Mg at the (10-13)[1-210] symmetric tilt grain boundary in hcp Ru, substituting on the most compressed Ru site, one solute atom per 0.67 nm² | DFT (r2SCAN) (remark: this method missed its lab check) | dopant or impurity segregation energy, bulk Ru substitutional site as zero (negative if trapped): -0.37 eV